Task: estimate the HSE03 result for GaCoFeRu (P4$_2$/mmc, No. 131) (remark: doubtful: it includes the strain energy of another functional's geometry).
Answer: energy relative to the F$\bar{4}$3m ordering -38.22 meV/atom

Task: estimate the DFT-LDA result for HgBaKSb (P4/nmm, No. 129) (remark: doubtful: it includes the strain energy of another functional's geometry).
Answer: energy relative to the F$\bar{4}$3m ordering 25.27 meV/atom